Relaxed structures from a DFT study of Cu on Zn's site next to interstitial Li in ZnO (P63mc)

They can include metastable forms, forms that only their symmetry keeps from distorting, and reference structures, such as a clean host or a free molecule. Many lattices were held, and may come from another functional. Learned potentials proposed many of the starting structures, and made any amorphous part.

A supercell with the defect (1 Cu, 1 Li, 70 O and 69 Zn atoms, charge +1, net moment 1 μB), relaxed in HSE06:
141
Lattice="0 11.2078 -5.2115 8.0885 -8.4059 -5.2115 -8.0885 -8.4059 -5.2115" pbc="T T T"
O 0.01 -3.727 -13.676
O 0.01 -9.353 -13.648
Zn 0.01 -7.489 -13.057
Zn -1.631 -4.619 -13.099
Zn 1.61 -4.678 -13.034
Zn -3.251 -1.866 -13.039
Zn 0.009 -1.87 -13.04
Zn 3.23 -1.848 -13.027
O 0.002 -13.065 -11.061
O 1.698 -10.321 -11.094
O 1.577 -4.698 -11.052
O -1.668 -4.558 -11.096
O -0.004 -1.853 -11.064
O -3.244 -1.836 -11.065
O -4.832 0.965 -11.084
O 1.604 0.953 -11.076
O -1.617 -10.256 -11.039
O -0.048 -7.551 -11.02
O -3.119 -7.464 -11.032
O 3.221 -7.478 -11.044
O 3.223 -1.868 -11.046
O -1.614 0.937 -11.034
O 4.852 0.933 -11.043
Cu -1.513 -6.385 -10.732
Zn 0.106 -9.464 -10.517
Zn 0.004 -14.938 -10.446
Zn -1.623 -12.15 -10.437
Zn 1.64 -12.18 -10.428
Zn 1.606 -6.561 -10.414
Zn -3.289 -3.682 -10.409
Zn 0 -3.701 -10.421
Zn 3.212 -3.748 -10.448
Zn -4.855 -0.899 -10.442
Zn -1.621 -0.939 -10.411
Zn 1.611 -0.913 -10.44
Zn 4.846 -0.938 -10.422
Zn -6.462 1.87 -10.433
Zn -3.229 1.87 -10.393
Zn 0.003 1.865 -10.389
Zn 3.231 1.867 -10.429
Zn 6.474 1.868 -10.431
Li -1.604 -8.296 -9.265
O -1.619 -12.157 -8.457
O 1.608 -12.113 -8.452
O -3.146 -9.268 -8.517
O -0.075 -9.286 -8.503
O -1.591 -6.612 -8.459
O -4.858 -6.528 -8.45
O -6.466 -3.745 -8.465
O -0.011 -3.747 -8.453
O 3.227 -3.74 -8.468
O -4.83 -0.926 -8.463
O 1.598 -0.924 -8.462
O 4.83 4.687 -8.475
O 3.221 -9.339 -8.446
O 1.642 -6.531 -8.446
O 4.861 -6.539 -8.447
O -3.229 -3.745 -8.443
O 6.469 -3.734 -8.446
O -1.615 -0.931 -8.442
O 4.849 -0.932 -8.429
O -6.468 1.857 -8.443
O -3.23 1.872 -8.425
O 0.006 1.872 -8.422
O 3.245 1.864 -8.443
O 6.486 1.885 -8.432
O -4.864 4.679 -8.42
O -1.619 4.68 -8.424
O 1.623 4.689 -8.423
Zn -4.803 -10.227 -7.851
Zn -1.619 -4.723 -7.852
Zn -6.435 -1.882 -7.871
Zn 3.207 -1.875 -7.872
Zn -1.619 -10.346 -7.765
Zn 4.85 -10.274 -7.815
Zn 1.583 -10.242 -7.839
Zn 3.257 -7.474 -7.816
Zn -4.857 -4.66 -7.816
Zn 1.618 -4.658 -7.821
Zn 4.847 -4.667 -7.839
Zn -3.223 -1.873 -7.815
Zn -0.007 -1.875 -7.818
Zn 6.472 -1.875 -7.832
Zn -4.844 0.931 -7.812
Zn -1.611 0.933 -7.802
Zn 1.624 0.934 -7.809
Zn 4.863 0.94 -7.836
Zn -3.237 3.744 -7.809
Zn 0.002 3.747 -7.811
Zn 3.234 3.735 -7.822
Zn -1.617 6.551 -7.808
Zn 1.628 6.567 -7.818
Zn -3.284 -7.396 -7.735
Zn 0.079 -7.412 -7.722
O -1.613 -4.685 -5.864
O 4.846 -4.657 -5.856
O 3.184 -1.885 -5.882
O -6.465 -7.469 -5.84
O -3.234 -7.468 -5.796
O 0.012 -7.471 -5.786
O 3.231 -7.473 -5.841
O 6.471 -7.47 -5.838
O -4.834 -4.688 -5.84
O 1.609 -4.677 -5.845
O -3.214 -1.876 -5.84
O -0.003 -1.872 -5.843
O -1.607 0.934 -5.826
O 1.662 0.941 -5.83
O -3.248 3.733 -5.832
O -0.003 3.735 -5.834
O 3.242 3.727 -5.845
O -1.621 6.541 -5.828
O 1.626 6.547 -5.838
O 0.007 9.34 -5.832
Zn 4.767 -0.986 -5.333
Zn -4.862 -6.539 -5.18
Zn -1.612 -6.526 -5.183
Zn 1.637 -6.528 -5.181
Zn 4.848 -6.529 -5.242
Zn -3.219 -3.745 -5.218
Zn -0.01 -3.74 -5.217
Zn 3.221 -3.75 -5.222
Zn -4.811 -0.939 -5.209
Zn -1.61 -0.934 -5.201
Zn 1.591 -0.925 -5.212
Zn -3.233 1.865 -5.214
Zn 0.021 1.868 -5.215
Zn 3.293 1.868 -5.214
Zn -1.625 4.666 -5.217
Zn 1.617 4.667 -5.234
Zn 0.001 7.468 -5.217
O -3.237 -3.733 -3.236
O 0.001 -3.729 -3.236
O 3.246 -3.694 -3.246
O -1.614 -0.938 -3.222
O 1.639 -0.927 -3.237
O 0.003 1.868 -3.235
Zn 0.015 -1.864 -2.605
Zn -1.611 0.932 -2.611
Zn 1.614 0.94 -2.609
Zn 0.001 3.738 -2.622
